Calculated properties

[r²SCAN] amorphous InGaZnO4 with a low mass density of 5.24 g cm⁻³, O atom (bonded to 1 In, 1 Ga and 1 Zn; 2.75 Å from the defect) at an O vacancy holding one H (charge -1; as H on metal; the missing O was bonded to 2 In, 1 Ga and 1 Zn; nearest metals Zn at 1.8 Å, Ga at 1.9 Å, In at 2.0 Å, In at 2.6 Å and In at 3.8 Å) (remark: such values missed their lab check; a learned potential made the glass; it may ionize in a larger cell; metals trap two of the electrons, and in HSE06 such forms are almost never as stable as charge +1): electric quadrupole coupling constant C_Q of the O-17 nucleus = 4.57 MHz, asymmetry parameter of the nuclear quadrupole interaction = 0.48